Q: What does DFT-r2SCAN give for the Mn_{Co} defect in Sr2CoTaO6 (#225) (1 in 4)?
A: The lattice parameter a is 7.899 Å, the avg. dopant–NN distance (6 neighbors) is 1.919 Å and the change in average atomic volume is 5.247 %.

Q: What does DFT-PBEsol give for In2AgAuAs4 (#2)?
A: The lattice parameter a is 3.665 Å, the cell parameter along the b axis is 4.276 Å, the unit-cell edge length c is 6.088 Å, the mass per unit volume is 8.003 g/cm³, the mean NN distance is 2.582 Å and the average bond length from Au to its 6 closest atoms is 2.715 Å.

Q: What does DFT-r2SCAN give for the Hg_{Al} defect in TiAl2 (#139) (1 in 18)?
A: The lattice parameter a is 2.880 Å, the unit-cell edge length c is 11.70 Å, the avg. dopant–NN distance (12 neighbors) is 2.884 Å and the change in average atomic volume is 1.693 %.

Task: estimate the DFT-r2SCAN result for W substituting for Mo in TaMoSi2C4 (P3m1) (1 in 4).
Answer: lattice parameter a 3.147 Å, unit-cell edge length c 11.03 Å, avg. dopant–NN distance (4 neighbors) 2.055 Å and change in average atomic volume -0.052 %

Task: estimate the DFT-r2SCAN result for NbIr3 (#194).
Answer: lattice parameter a 5.544 Å, unit-cell edge length c 4.455 Å, mass per unit volume 18.75 g/cm³, mean NN distance 2.735 Å and minimum distance between any two atoms 2.727 Å
In the lab, NbIr3 (L12, Pm-3m) shows a density of 18.8 g/cm³.

Q: What does DFT-r2SCAN give for CaAuAs (P31m)?
A: The lattice parameter a is 7.190 Å and the unit-cell edge length c is 4.245 Å.

Q: What does DFT-PBEsol give for a (100)-oriented slab of CaZn2GaAl (about 10 Å thick ({100} on the underlying tetragonal axes))?
A: The lattice parameter a is 4.074 Å, the cell parameter along the b axis is 11.15 Å, the mean NN distance is 2.629 Å and the thickness between the outermost atoms is 8.489 Å.

Task: estimate the DFT-r2SCAN result for Sc5Ge2Te2 (Cmce).
Answer: lattice parameter a 14.30 Å, cell parameter along the b axis 7.416 Å and unit-cell edge length c 7.430 Å